compound	symmetry	theory	cv at 298 K [J/(g K)]
SrNi2F8	C2, No. 5	r²SCAN+U	0.630
tetragonal BiOCl	P4/nmm	r²SCAN+rVV10	0.256
ZnTiF6·6H2O	R-3	r²SCAN+rVV10	1.14
SrS2O7	P-1	DFT-r2SCAN	0.612
Ag2HgSiSe2S2	C2	DFT-r2SCAN	0.276
Ca4Se3S	P2/c, No. 13	r²SCAN+rVV10	0.438
Ba2SnTe2S2	P21/m	r²SCAN+rVV10	0.234
O3-NaScO2	-	DFT-r2SCAN	0.797
spiroffite-type Co2Te3O8	-	r²SCAN+U	0.403
MgCdTe2	P3m1, No. 156	r²SCAN+rVV10	0.244
LiGdCl4	I4_1/a, No. 88	DFT-r2SCAN	0.455
LaY3O6	C2	DFT-r2SCAN	0.410
YAlSe3	Cmc2_1, No. 36	r²SCAN+rVV10	0.329
NiCoMnF6	P42nm	r²SCAN+U	0.671
Cs2Li3GaO4	Ibam	DFT-r2SCAN	0.476
TmCuS2	Pnma, No. 62	DFT-r2SCAN	0.312
CoGa2Se4	I-4, No. 82	DFT-r2SCAN	0.319
MgFeGe2O6	C2/c	r²SCAN+U	0.566
strontium metatantalate (SrTa2O6)	P4/mmm, No. 123	DFT-r2SCAN	0.324
ammonium tetraborohydridoaluminate (NH4Al(BH4)4)	Fddd, No. 70	r²SCAN+rVV10	2.27
KTlHgSnTe4	I222, No. 23	r²SCAN+rVV10	0.182
disodium sulfate-V	-	DFT-r2SCAN	0.863
Mg2CoV2O8	Cmce	r²SCAN+U	0.696
MgCrV(PO4)2F2	P-1, No. 2	r²SCAN+U	0.703